DFT results

the C54-TiSi2(111) slab with one Sb atom substituted at the Ti site 1.0 Å below its Si-terminated surface (indexed with a < b < c, Sb off-site after relaxation) was studied in r2SCAN+rVV10 on rescaled rev-vdW-DF2 geometries (remark: the same calculation in rev-vdW-DF2 missed its lab check on pure metals; the clean surface is partly reconstructed), where its reaction energy of Sb-for-Ti substitution by SbH3 gas, with 3/2 H2(g) and solid Ti as by-products equals 0.78 eV and its impurity segregation energy, E(this site) − E(same site type 4.7 Å deep) equals -3.29 eV.

Within PBEsol, the band of the bend of CH bonded to two C (mixed with the skeletal bend at CH bonded to two C and Hf; the 4th highest in wavenumber of 7 such; one mode per cell) at the reacting site after the step O-H* + Hf(MeCp)2Me(OMe) → O-Hf(MeCp)2(OMe)* + CH4 on (0001)-oriented α-Al2O3 with a hydroxylated surface (15.3 bridging OH sites/nm²) (A_cell = 1.4 nm²) (remark: not checked against measurements; the product may have lower forms) is found to have an absolute IR intensity A per cell (E-field perpendicular to the surface) of 0.0 km/mol.

Within r2SCAN+rVV10, aniline adsorbed on Si0.5Ge0.5(100)-(2×1), with one H on each dimer atom (molecularly adsorbed at 0.82 per nm²) (remark: one random arrangement of the alloy) is found to have a shortest adsorbate-surface C(ads)···H(surf) contact (non-bonded) of 2.62 Å.

Within optB88-vdW//PBE0-D3(BJ), the gas-phase reaction Al(CH3CH(CH3)O)(N(CH3)2)2 → Al(N(CH3)2)2 + CH3CH(CH3)O (remark: not checked against measurements) is found to have a molar reaction enthalpy at 298 K of 458.0 kJ mol⁻¹.

Within a collision-limit estimate on PBE0-D3(BJ) with Lindemann falloff, the gas-phase reaction Hf(N(CH3)2)4 → Hf(N(CH3)2)3 + N(CH3)2 (remark: not checked against measurements) is found to have a lg(k_upper / s⁻¹) at 300 °C, 100 Pa of N2 of -14.4.

the gas-phase dissociative electron attachment e⁻ + GeH2(iBu) → GeH(iBu)⁻ + H was studied in r2SCAN-D4//ωB97X-D3(BJ) (remark: not checked against measurements), where its thermochemical threshold at 0 K equals 1.47 eV.

An O atom (bonded to 3 Ga; 2.60 Å from the defect) at an O vacancy holding one H (charge +1; as H on metal; the missing O was bonded to 3 Ga; nearest metals Ga at 1.7 Å, Ga at 2.0 Å, Ga at 2.7 Å, Zn at 3.2 Å and Zn at 3.2 Å) in amorphous Ga-Zn oxide (Ga:Zn = 1:1) was studied in r2SCAN (remark: not checked against measurements; a learned potential made the glass; without the cell's charged background, about 0.2 eV higher per unit of positive charge; with the core hole its sign may differ), where its O 1s binding energy shift in the initial-state approximation, relative to the O mean in the pristine film equals -0.24 eV and its initial-state O 1s core-level binding energy shift relative to the same atom in the defect-free structure equals 0.03 eV.

the dissociation of adsorbed SiHI into adsorbed SiI and adsorbed H on the Ru/Si-terminated (110) surface of CsCl-type RuSi was studied in RPBE//rev-vdW-DF2, where its activation barrier relative to the adsorbed reactant equals 0.32 eV.

Within PBEsol, Ruddlesden-Popper Ba3Ti2O7 (stress-free, space group Fmm2, the ideal Ruddlesden-Popper cell's axes a ≤ b, single domain at 0 K and fixed strain) (remark: the same calculation in r2SCAN+rVV10 missed its lab check; functionals disagree over twofold along one direction; functionals disagree on how polar it is; the cell is polar, so this may be a frozen ferroelectric's response) is found to have a lowest principal value of the static dielectric constant κ of 28.7, a middle principal value of the diagonalised static permittivity tensor of 55.0 and a largest eigenvalue of the static dielectric tensor of 86.2.

Within LDA, a 4-layer stack of GaS in AbbA BccB AbbA BccB stacking (sites lettered from the bottom, anions in capitals) (remark: not checked against measurements) is found to have a change in average atomic-site electrostatic potential from layer 1 to layer 2 (numbered from the bottom up) of -18.3 mV, a change in average atomic-site electrostatic potential from layer 2 to layer 3 (numbered from the bottom up) of 24.7 mV and a change in average atomic-site electrostatic potential from layer 3 to layer 4 (numbered from the bottom up) of -29.8 mV.

Within r2SCAN, a C dangling bond (three Si back bonds) near the interface of SiO2 with the polar faces of 4H-SiC (0.8 Å into the 4H-SiC from interface 2, the C face, (000-1), of 4H-SiC against SiO2, total charge -1, reaction: C-H + H in a bond of the channel → bare C + H2) (remark: one path at one site in one model; the bonds that change differ from those named; an end point may not be fully relaxed; a higher saddle may be missing; more than one step, with one saddle converged; the path dips below its end; the same calculation in HSE06 missed its lab check) is found to have an Ea,rev of 2.87 eV.

Within LAK on r2SCAN geometries, an O atom (bonded to 2 In, 1 Ga and 1 Zn; 3.20 Å from the defect) at an O vacancy (charge 0; the missing O was bonded to 2 In, 1 Ga and 1 Zn; nearest metals Zn at 1.5 Å, In at 1.9 Å, Ga at 2.5 Å, In at 2.6 Å and Zn at 3.1 Å) in amorphous In-Ga-Zn-O (In:Ga:Zn = 2:1:2) (remark: such values missed their lab check; a learned potential made the glass) is found to have an oxygen-17 quadrupolar coupling C_Q of -2.11 MHz.

Within B2GP-PLYP-D3(BJ)//ωB97X-D3(BJ), the gas-phase dissociative electron attachment e⁻ + Nb(OEt) → Nb⁻ + OEt (remark: not checked against measurements; an atom's spin-orbit lowering may be too small; a structure keeps a stray imaginary mode) is found to have a thermochemical threshold at 0 K of 3.65 eV.

the gas-phase ligand exchange HfI4 + SiH3N(CH3)2 → Hf(N(CH3)2)I3 + SiH3I was studied in transition-state theory with Eckart tunneling on PBE0-D3(BJ)//ωB97X-D3(BJ) (remark: not checked against measurements), where its log₁₀ of the second-order rate constant (cm³ molecule⁻¹ s⁻¹) in the infinite-pressure limit at 100 °C equals -19.9, its log₁₀ of the second-order rate constant (cm³ molecule⁻¹ s⁻¹) in the infinite-pressure limit at 200 °C equals -19.0, its log₁₀ of the second-order rate constant (cm³ molecule⁻¹ s⁻¹) in the infinite-pressure limit at 300 °C equals -18.4 and its log₁₀ of the second-order rate constant (cm³ molecule⁻¹ s⁻¹) in the infinite-pressure limit at 400 °C equals -17.9.

A C atom (bonded to 3 H and C) of intact adsorbed acetic acid on clean Si(100)-p(2×2) with buckled dimers (surface coverage 0.85 nm⁻²) was studied in HSE06 ΔSCF on r2SCAN+rVV10 geometries (remark: not checked against measurements), where its C 1s core-electron binding energy shift (ΔCEBE) relative to C bound to 3 H and C in an isolated AcOH molecule equals -2.21 eV.

Within LAK on r2SCAN geometries, an O atom (bonded to 3 In; 3.81 Å from the defect) at an O vacancy holding one H (charge +1; as H on metal; the missing O was bonded to 1 In, 1 Ga and 1 Zn; nearest metals Zn at 1.9 Å, In at 2.2 Å, Zn at 2.7 Å, Ga at 2.9 Å and In at 3.2 Å) in amorphous InGaZnO4 with a low mass density of 5.24 g cm⁻³ (remark: such values missed their lab check; a learned potential made the glass) is found to have an oxygen-17 quadrupolar coupling C_Q of 4.07 MHz.